Task: estimate the r²SCAN+rVV10//rev-vdW-DF2 result for the reaction TiCl4* + Al* → TiCl3* + AlCl* on Al-terminated γ-TiAl(110) precovered with 17.5 Al per nm² (1.37 nm² cell) (remark: the same calculation in rev-vdW-DF2 missed its lab check on clean surfaces' barriers; the energy of spin polarization is rev-vdW-DF2's; the barrier may be too low, as DFT didn't follow the whole path; DFT didn't follow the whole path; the slab's lower magnetic state isn't used).
Answer: E_a relative to separately adsorbed reactants 0.40 eV

Task: estimate the rev-vdW-DF2 result for SiH4* + I* → SiH3* + HI* on Mo3Si(110) (Si termination, precovered with 5.9 I per nm²) (surface cell area 1.35 nm²) (remark: this method missed its lab check on clean surfaces' barriers).
Answer: E_a relative to separately adsorbed reactants 1.05 eV

Task: estimate the r²SCAN+rVV10//rev-vdW-DF2 result for the reaction Rh(C2H4)2(Cp)* + O* → Rh(cyclo[CCHCHCHCH])(C2H4)2* + OH* on Rh(100) (remark: the same calculation in rev-vdW-DF2 missed its lab check; an adsorbate's ring lies on the surface, and has nearly left its metal).
Answer: E_a relative to separately adsorbed reactants 1.18 eV

Task: estimate the r²SCAN+rVV10//rev-vdW-DF2 result for the Zr(CH3)Br3* + H* → ZrBr3* + CH4* step on Al-terminated ZrAl3(110) with the D0₂₃ structure (remark: the same calculation in rev-vdW-DF2 missed its lab check).
Answer: E_a relative to separately adsorbed reactants 1.04 eV

Q: What does r²SCAN+rVV10//rev-vdW-DF2 give for the reaction Hf(CH3O)(MeCp)2(CH3)* + H* → Hf(CH3O)(MeCp)2* + CH4* on Si-terminated HfSi(210) (axes b < c < a) (remark: the same calculation in rev-vdW-DF2 missed its lab check)?
A: The E_a relative to separately adsorbed reactants is 1.90 eV.

Q: What does rev-vdW-DF2 give for the step in which adsorbed CH2CHCHCH and adsorbed O react to give adsorbed CH2CHCCH and adsorbed OH on Ir(100) (remark: this method missed its lab check)?
A: The E_a relative to separately adsorbed reactants is 1.31 eV.

Task: estimate the RPBE//rev-vdW-DF2 result for the reaction SiH4* + F* → SiH3* + HF* on Ru/Si-terminated CsCl-type RuSi(110) precovered with 12.3 F per nm² (surface cell area 0.97 nm²) (remark: the surface itself rearranges; the layer rearranges into a lower form than its reference; an adsorbed state may be short-lived; only a state on top of the layer, and a chemisorbed one may have been missed; it may split as it lands; the layer has a lower arrangement that the search missed; may include a further rebuilding of the surface).
Answer: E_a relative to separately adsorbed reactants 2.32 eV

Q: What does r²SCAN+rVV10//rev-vdW-DF2 give for the reaction SiH4* + F* → SiH3* + HF* on Si-terminated Mo5Si3(110) (remark: the same calculation in rev-vdW-DF2 missed its lab check; only an estimate, as no saddle converged)?
A: The E_a relative to separately adsorbed reactants is 1.51 eV.

Task: estimate the optB88-vdW//rev-vdW-DF2 result for the reaction Ru(CH2CHCHCH2)(CO)3* + O* → Ru(CO)3* + CH2CHCHCH2O* on Ru(0001) precovered with 10.1 O per nm² (1.59 nm² cell) (remark: the same calculation in rev-vdW-DF2 missed its lab check on clean surfaces' barriers; a ligand is bound by another atom than usual; the barrier may be too low, as DFT didn't follow the whole path; a lower path may have been missed; only an estimate, as no saddle converged).
Answer: E_a relative to separately adsorbed reactants 2.18 eV

Task: estimate the RPBE//rev-vdW-DF2 result for the reaction Zr(CH3)* + H* → Zr* + CH4* on Si-terminated ZrSi2(021) (axes c < a < b) (remark: only an estimate, as no saddle converged).
Answer: E_a relative to separately adsorbed reactants 0.98 eV

Task: estimate the RPBE//rev-vdW-DF2 result for the reaction Pt(MeCp)(CH3)3* + H* → Pt(CH3)3* + MeCpH* on Pt(111) (MeCpH: 1-methylcyclopentadiene) (remark: only an estimate, as no saddle converged).
Answer: E_a relative to separately adsorbed reactants 1.05 eV

Task: estimate the r²SCAN+rVV10//rev-vdW-DF2 result for Ti(CH3)Cl3(ad) + Al(N(CH3)2)2(ad) → Ti(CH3)Cl2(ad) + Al(N(CH3)2)2Cl(ad) on Al3Ti(110) (Al-terminated) (remark: the same calculation in rev-vdW-DF2 missed its lab check).
Answer: E_a relative to separately adsorbed reactants 0.71 eV